With PBEsol, we obtain for NiGe in P63/mmc (on the lattice of NiSn) an electronic density of states near the Fermi level (within about 0.2 eV) of 0.603 states/eV per atom, an average vF of 6.035 10⁵ m/s and a maximum spin magnetic moment on a single atom of 0.000 μB.
Calculations on CuSnS3 in R-3 (-2.25% uniaxial strain along [0001], other dimensions held) with rSCAN yield an electronic density of states near the Fermi level (within about 0.2 eV) of 0.695 states/eV per atom.